Calculated properties

Within r2SCAN+rVV10//rev-vdW-DF2, the decomposition of surface-bound CH3CH2I to surface-bound C2H5 and iodine adatom on Rh(111) (remark: the same calculation in rev-vdW-DF2 missed its lab check; the slab's lower magnetic state isn't used) is found to have an intrinsic activation energy of the surface step, from the adsorbed reactant of 0.39 eV and an apparent activation barrier, referenced to the gas-phase reactant of -1.18 eV.

Within PBE0-D3(BJ)//ωB97X-D3(BJ), the gas-phase dissociative electron attachment e⁻ + MoCpBr → MoCp⁻ + Br (remark: not checked against measurements) is found to have a reaction threshold energy from thermochemistry at 0 K of 3.71 eV.

HfI4 adsorbed on a full inhibitor layer of acetic acid (bound by AcOH + OH* → C2H3O2* + H2O; 3.4 per nm²), less one molecule per cell, on OH-terminated amorphous SiO2 (4.1 OH nm⁻²) (surface cell area 1.45 nm², p = 10 Pa) was studied in transition-state theory on optB88-vdW//r2SCAN+rVV10 (remark: not checked against measurements; one patch of a glass that a learned potential made; the slab has a lower form; with estimated vibrations), where its log10 of the fractional coverage of physisorbed or chemisorbed intact molecules in equilibrium with the gas at 250 °C, not counting reactions equals -0.8.

An O atom (bonded to 3 Ga; 3.38 Å from the defect) at an O vacancy holding one H (charge -1; as H on metal; the missing O was bonded to 4 Ga; nearest metals Ga at 1.9 Å, Ga at 2.1 Å, Ga at 2.2 Å, Ga at 2.3 Å and Ga at 3.2 Å) in amorphous Ga2O3 was studied in r2SCAN (remark: such values missed their lab check; a learned potential made the glass; metals trap two of the electrons, and in HSE06 such forms are almost never as stable as charge +1), where its ¹⁷O quadrupolar coupling constant C_Q equals 3.62 MHz and its η_Q equals 0.59.

Within r2SCAN+rVV10, a 5-atom Mo cluster on the bare TiN(100) surface (most favorable adsorption geometry found, cluster unreacted with the surface) (remark: this method missed its lab check; the program warned about an electronic state) is found to have an energy gain per atom on clustering of isolated adatoms (positive if clustering is favorable) of 1.97 eV, an E_(N−1) + E_1 − E_N (adsorbed clusters and isolated adatom) of 2.01 eV, a formation energy per metal atom (reference: bulk metal) of 2.02 eV, an average binding energy per atom of the supported cluster, free-atom reference (positive = bound) of 3.96 eV and a splitting energy into 3-atom + 2-atom adsorbed clusters of 3.18 eV.

COOH adsorbate on CoSi2(111), Si-terminated was studied in optB88-vdW//rev-vdW-DF2 (remark: the same calculation in rev-vdW-DF2 missed its lab check), where its ΔE_form with H2O, CH4 and H2 gases as the energy reference equals 1.26 eV.

Within r2SCAN+rVV10, polar orthorhombic (Pca21) Hf0.5Zr0.5O2 with Sc on 3.12% of the cation sites and Ta on 3.12% of the cation sites (stress-free, one quasi-random Hf15Zr15ScTaO64 cell, single domain, axis 1 the long one and 3 along the polarization as counted from fluorite) (remark: not checked against measurements) is found to have a C11 of 389 GPa, a C22 of 402 GPa, a C33 of 389 GPa, a C23 of 130 GPa, a C13 of 113 GPa and a C12 of 150 GPa.

Within harmonic transition-state theory on r2SCAN+rVV10//rev-vdW-DF2, SiHBr2* → SiHBr* + Br* on the Si-terminated TaSi2(10-12) surface (remark: the same calculation in rev-vdW-DF2 missed its lab check on barriers; no saddle was found on the path) is found to have a log10 of the forward rate constant in s⁻¹ at 200 °C of 12.2, a log10 of the forward rate constant in s⁻¹ at 300 °C of 12.5 and a log10 of the forward rate constant in s⁻¹ at 400 °C of 12.7.

thermal ALD of Ir on Ir(111) from Ir(acac)3, then chd (doses: 10 Pa for 2 s then 100 Pa for 10 s, with 5 s purges, acac: acetylacetonate, chd: 1,3-cyclohexadiene) was studied in a mean-field microkinetic model on rev-vdW-DF2 (worse than guessing on published processes) (remark: this model missed its lab check; the model has no sink for the precursor's carbon, so any that stays limits growth; no growth of Ir, with solid C favoured; that may be false, as this functional puts deposition too far uphill; not yet steady), where its net growth per cycle (GPC) of Ir at 100 °C equals 0.0082 atoms/nm².

TiBr3* → TiBr2* + Br* on the Al-terminated Al3Ti(110) surface was studied in harmonic transition-state theory on rev-vdW-DF2 (remark: this method missed its lab check on barriers; the program warned about an electronic state; no saddle was found on the path), where its log10 of the forward rate constant in s⁻¹ at 200 °C equals 10.5, its log10 of the forward rate constant in s⁻¹ at 300 °C equals 11.1 and its log10 of the forward rate constant in s⁻¹ at 400 °C equals 11.5.

An O atom (bonded to 2 In and 1 Zn at 1.96 to 2.07 Å) in amorphous phase of InGaZnO4 (3 K/ps quench) (melt-quench model no. 4, without defects) was studied in LAK on r2SCAN geometries (remark: such values missed their lab check; a learned potential made the glass), where its ¹⁷O quadrupolar coupling constant C_Q equals 4.01 MHz.

Within r2SCAN-D4//ωB97X-D3(BJ), gaseous CrO2Br (name: bromodioxochromium) (remark: not checked against measurements; the double hybrid and the other functionals disagree; a ground state's spin is unsure) is found to have an AIE of 10.11 eV.

Within scalar-relativistic ωB97M-V, a free pair of neutral neon and hafnium atoms (lowest state found, E(AB) − E(A) − E(B)) (remark: not checked against measurements) is found to have an energy relative to the separated atoms at R = 0.25 Å of 6891.1 eV, an energy relative to the separated atoms at R = 0.3 Å of 4442.8 eV, an energy relative to the separated atoms at R = 0.35 Å of 2942.6 eV, an energy relative to the separated atoms at R = 0.4 Å of 2023.3 eV, an energy relative to the separated atoms at R = 0.45 Å of 1438.5 eV and an energy relative to the separated atoms at R = 0.5 Å of 1046.2 eV.

EtI adsorbed on amorphous Al2O3 with 7.2 OH per nm² (associative (non-dissociative) adsorption at 0.90 nm⁻²) was studied in rev-vdW-DF2//r2SCAN+rVV10 (remark: not checked against measurements; one small patch, and a learned potential made the glass; the surface is metastable, as it has a lower form), where its adsorption energy E_ads (negative = exothermic) equals -0.59 eV.

The band of the bend of SiH bonded to three Si (8 modes per cell) at the reacting site after the step SiHCl3(g) → SiCl3* + H* (at two bonded surface atoms (bare Si and bare Si)) on otherwise H-covered Si(110) (1.3 nm² cell) was studied in r2SCAN+rVV10 (remark: not checked against measurements; this method's intensities are noisy on Si and Ge, and weak ones by twofold or more; the product may have lower forms), where its I_IR per cell (E ⊥ surface) equals 5.2 km/mol.

the aqueous cleavage of the Si-O bond of SiF2-O in the ring SiF2O(SiH2O)2 (a cluster model of strained SiO2) by HF with H3O⁺ (3 further explicit waters, etchant at 1 mol/L, its parts already together, associative path) was studied in ωB97M-V/C-PCM//B3LYP-D4 (remark: this method missed its lab check), where its Gibbs free energy of the reactant complex relative to the separated reactants at 25 °C equals 34.6 kJ/mol, its free energy of TS1 (Si–F formation with H transfer) relative to the isolated reactants at 25 °C equals 84.2 kJ/mol, its ΔG of the first intermediate (adduct) vs. separated reactants at 25 °C equals 80.9 kJ/mol, its second-intermediate free energy referenced to the free reactants (adduct, 25 °C) equals 40.4 kJ/mol and its relative free energy of the product complex (PC) at 25 °C, with the sum of the isolated reactants set to zero equals 15.1 kJ/mol.

Within HSE06, a Si dangling bond (backed by three Si, a centre of the Pb family) near the interface of Si2N2O/Si(001) interface (0.8 Å into the Si from interface 1, total charge 0, reaction: Si-H + HF → Si-F + H2) (remark: one path at one site in one model; an end point may not be fully relaxed; more than one step, with one saddle converged; not checked against measurements) is found to have an E(TS) w.r.t. isolated passivated site (q = 0) + gas-phase HF of 1.21 eV.

Within scalar-relativistic ωB97M-V, a free pair of neutral beryllium and cesium atoms (lowest state found, E(AB) − E(A) − E(B)) (remark: not checked against measurements) is found to have an energy relative to the separated atoms at R = 1.5 Å of 11.27 eV, an energy relative to the separated atoms at R = 1.6 Å of 8.357 eV, an energy relative to the separated atoms at R = 1.8 Å of 5.081 eV, an energy relative to the separated atoms at R = 2 Å of 3.342 eV, an energy relative to the separated atoms at R = 2.2 Å of 2.102 eV and an energy relative to the separated atoms at R = 2.4 Å of 1.280 eV.

the Si-terminated IrSi(011) surface with adsorbed P atoms (lattice axes b < a < c) (lateral cell area: 1.57 nm²) was studied in RPBE//rev-vdW-DF2 (remark: not checked against measurements; the surface itself rearranges), where its E_f per adsorbate at 16.5 nm⁻² (average, referenced to PH3(g) and H2(g)) equals -0.09 eV.

Within RPBE-D3//r2SCAN+rVV10, AlMe2Cl adsorbed on β-Si3N4(0001) with 6.0 Cl and 6.0 NH per nm² (associative (non-dissociative) adsorption at 0.67 nm⁻²) (remark: not checked against measurements; at best metastable, as a reacted form is lower in r2SCAN+rVV10) is found to have an adsorption energy relative to half a free dimethylaluminium chloride molecule, [AlMe2Cl]2 of 0.22 eV.

Within rev-vdW-DF2, a single Sc dopant replacing a host atom 4.4 Å under the Mo(110) surface (remark: this method missed its lab check on pure metals) is found to have an energy to replace one molybdenum atom with scandium using the elemental solids as reservoirs of -0.24 eV.

Within r2SCAN+rVV10, gadolinium and niobium co-doped ZrO2, antipolar orthorhombic phase (Pbca), at 3.12% and 3.12% of cation sites, respectively (fully relaxed, single Zr30GdNbO64 SQS) (remark: not checked against measurements) is found to have a pseudocubic short-axis length of 5.038 Å, an intermediate pseudocubic lattice parameter of 5.090 Å and a longest cell edge in the pseudocubic setting of 5.265 Å.

Within r2SCAN + a Boltzmann size-effect model, Heusler LiIrGa2 (monocrystalline, zero surface specularity, mean over crystallographic orientations) (remark: not checked against measurements; its bulk resistivity comes from a calculation that missed its lab check) is found to have a ρ_film (5 nm, 295 K) of 25.8 μΩ-cm, a ρ_film (10 nm, 295 K) of 21.5 μΩ-cm, a ρ_film (20 nm, 295 K) of 19.4 μΩ-cm and a ρ_film (50 nm, 295 K) of 18.2 μΩ-cm.

the elementary step CHNH* → HCN* + H* at the Al/Sc-terminated (111) surface of Al3Sc was studied in harmonic transition-state theory on rev-vdW-DF2 (remark: this method missed its lab check on barriers), where its log10 of the forward rate constant in s⁻¹ at 200 °C equals 2.3, its log10 of the forward rate constant in s⁻¹ at 300 °C equals 4.2, its log10 of the forward rate constant in s⁻¹ at 400 °C equals 5.6 and its log10 k_b (s⁻¹ per site, unit coverages) at 300 °C equals 4.1.